| Formula | Space group | Case | Method | Remark | Formation energy with Fermi level at valence band top (charge +3) [eV] |
|---|---|---|---|---|---|
| MgZn3Se4 | P-43m | Ru on Mg's site, an ordered alloy, in the growth that favours it most, with chemical potentials relative to the elements of 0 eV for Ru and -2.16 eV for Mg | r2SCAN with HSE06 band edges | an unsure finite-size correction; not checked against measurements | 0.90 |